Computed values

We ran r2SCAN+D3(BJ) on C5H10N10O2 (P-1) (at 2 GPa) (remark: doubtful) and found that its electron effective mass m* is 4.73 m₀.

When wurtzite MgTe (P63mc) is calculated with r²SCAN, the electron effective mass m* is 0.19 m₀.

When Pb3CdTe4 (R-3m) is calculated with r2SCAN+rVV10, the electron effective mass m* is 0.14 m₀.

When LiYbTe2 (Fd-3m) is calculated with MS2, the electron effective mass m* is 0.35 m₀.

We ran MGGAC on ordered MgHf0.5Zr0.5N2 (P2/m) (+2% biaxial strain in the (001) plane, other dimensions held) (remark: doubtful) and found that its electron effective mass m* is 0.41 m₀.

When Sn3WN6 (Cmc21) is calculated with GGA-PBEsol, the electron effective mass m* is 0.29 m₀.

We ran HSE on Ag7Zr6F31 (R-3) (+1% uniaxial strain along [11-20], other dimensions held) and found that its electron effective mass m* is 0.72 m₀.

When BaCaRuInO6 (F-43m) is calculated with GGA-PBEsol (remark: not the ground state; doubtful: the gap is so narrow that the bands may be inverted), the electron effective mass m* is 1.46 m₀.

We ran r2SCAN+D4 on Zn3P2O8 (P-1) (-2.25% uniaxial strain along [010]) and found that its electron effective mass m* is 0.43 m₀.

When AsSF (P21) is calculated with DFT-LDA, the electron effective mass m* is 0.47 m₀.

We ran GLLB-SC on Ba2MgSe2F2 (P-4m2) and found that its electron effective mass m* is 0.40 m₀.

We ran optB86b-vdW on C12H6Se6 (C2/c) and found that its electron effective mass m* is 2.26 m₀.

We ran rev-vdW-DF2 on Mo2S2SeTe (P3m1) and found that its electron effective mass m* is 0.59 m₀.

When Mg2PbZnS4 (P3m1) is calculated with DFT-LDA, the electron effective mass m* is 0.69 m₀.

When LiZrCoSi (F-43m) is calculated with GGA-PBEsol (remark: doubtful), the electron effective mass m* is 2.55 m₀.

We ran r²SCAN on orthorhombic lanthanum tantalate (+1.5% shear strain between [001] and [100]) and found that its electron effective mass m* is 1.52 m₀.

When Kr (Fm-3m) (at 8 GPa) is calculated with HSE06+D3, the electron effective mass m* is 0.34 m₀. In experiments on Kr (solid, Fm-3m) at ambient pressure, the electron mass is 0.5 m_e (from Wannier series of methyl iodide impurity, impurity absorption spectra).

We ran HSE06+D3 on SO2 (Aea2) (-2% uniaxial strain along [010]) and found that its electron effective mass m* is 2.73 m₀.

We ran rVV10 on C3H5Br5NNb (Pna21) (remark: doubtful) and found that its electron effective mass m* is 3.24 m₀.

When ordered Hg0.2Mg0.8S (I-4) is calculated with HSE, the electron effective mass m* is 0.28 m₀.

When RbLi2BrCl2 (Immm) (-0.8% uniaxial strain along [010]) is calculated with r2SCAN+rVV10, the electron effective mass m* is 0.41 m₀.

We ran TASK on CrFCl2 (Immm) (+1% biaxial strain in the (001) plane) (remark: doubtful) and found that its electron effective mass m* is 1.12 m₀.

We ran GGA-PBEsol on hexagonal lithium peroxide (-1.5% biaxial strain in the (10-10) plane) (remark: doubtful: two programs disagree under PBEsol) and found that its electron effective mass m* is 0.96 m₀.

When BaSbO3 (C2/m) is calculated with HSE (remark: doubtful), the electron effective mass m* is 0.28 m₀.